Simulation summary

## the first transition state in the aqueous cleavage of the Y-O bond of YF2(H2O)-OY(OH)2(H2O) (a cluster model of Y2O3) by HF, 3 further explicit waters, etchant at 1 mol/L, a path on which the metal first binds the new group; at this point: Y-F forms
B3LYP-D4/C-PCM results
distance between the central Y and the leaving O: 2.254 angstrom
imaginary frequency magnitude: 111 1/cm
incipient Y–F bond length: 2.966 angstrom
∠(incoming group···central atom–leaving group): 76 °

## third transition state in the aqueous cleavage of the Y-O bond of YCl2(H2O)-OY(OH)2(H2O) (a cluster model of Y2O3) by H2O2 (keeping its O-O bond), 3 further explicit waters, etchant at 1 mol/L, a path on which the metal first binds the new group; at this point: 2 H transfers
B3LYP-D4/C-PCM results
distance between the central Y and the leaving O: 2.486 angstrom
imaginary frequency magnitude: 885 1/cm

## gaseous Y(OH), name: hydroxoyttrium
ωB97X-D3(BJ) results
interatomic distance d(Y-O): 1.954 angstrom

## transition state in the aqueous cleavage of the Y-O bond of Y(OH)2(H2O)-OY(OH)2(H2O) (a cluster model of Y2O3) by OH⁻, 3 further explicit waters, etchant at 1 mol/L, hydrolysis; at this point: Y-O breaks
B3LYP-D4/C-PCM results
distance between the central Y and the leaving O: 3.472 angstrom
imaginary frequency magnitude: 91 1/cm